Within DFT-HSE06, the (110) surface of Sr2Ni3 (Cmce) (6.7 Å film) is found to have a density of states within about 0.4 eV of the Fermi energy of 0.515 states/eV per atom.

A neutral In vacancy in InAl3P4 (P-4m2) (64-atom cell) was studied in DFT-r2SCAN, where its mean radial displacement of the defect's first coordination shell (positive outward) equals -0.254 Å and its largest displacement magnitude among host-lattice atoms equals 0.329 Å.

Within DFT-PBEsol, the (010) surface of Rb2PdO2 (Immm) (12.3 Å film) is found to have a surface energy γ of 0.74 J/m2.

N_C× (site 2 of 2) in Hf5C4N (C2/m) (30-atom cell, from the pure elements) was studied in SevenNet-l3i5 (machine-learned potential), where its E_form equals -1.85 eV.

Ta2MoPd (P4/mmm) was studied in EAM (force field), where its volume per atom equals 17.1 Å³/atom.

A neutral Pd vacancy in TaRuPtPd (Pmmm) (32-atom cell) was studied in BEEF-vdW, where its density of states within about 0.4 eV of the Fermi energy equals 0.637 states/eV per atom.

Within optB88-vdW, Ni_Au× in ScNi4Au (F-43m) (24-atom cell) is found to have a density of states within about 0.4 eV of the Fermi energy of 1.219 states/eV per atom, a spin polarization around the Fermi energy of -5.22 %, a net μ_spin per cell of 0.702 Bohr magnetons and a largest single-site spin moment (m_max) of 0.222 Bohr magnetons.

Within r2SCAN+D4+SOC, a free-standing 2D crystal of CuBi (Pmma) (1 layer) is found to have a ΔEf of 0.18 eV per atom.

The (110) surface of Pd8In (I4/mmm) (5.9 Å film) was studied in DFT-r2SCAN, where its work function φ equals 4.92 eV.

Vac_Rh× in V6RhCu (Pm-3) (32-atom cell, from the pure elements) was studied in DFT-HSE06 (remark: doubtful: it includes the strain energy of another functional's geometry), where its E_form equals 5.01 eV.

Within DFT-r2SCAN, the (010) surface of anticotunnite Li2O (9.3 Å film) is found to have an E_vac − E_CBM of 0.94 eV.

Within PBEsol+DMFT, the (001) surface of ferberite (FeWO4) (9.8 Å film) is found to have a computed band gap of 1.74 eV.

Within r2SCAN+D3(BJ), a sheet of PbCdI4 (C2/m) (1 layer) is found to have a ΔEf of -0.90 eV per atom.

A (11-20) film of FrLuSe2 (about 8 Å thick (on the ordered crystal's own axes), with Tl for the outermost Fr) was studied in DFT-HSE06, where its computed smallest direct gap equals 2.255 eV.

The (010) surface of VAu (P21/m) (4.1 Å film) was studied in DFT-r2SCAN, where its average nearest-neighbor distance ⟨dNN⟩ equals 2.477 Å, its extent of the slab's atomic coordinates along the surface normal equals 2.915 Å and its minimum atomic pair distance r_min equals 2.113 Å.

The (10-10) surface of La2PdAl6 (P-3m1) (21.0 Å film) was studied in TASK, where its work function φ equals 2.61 eV.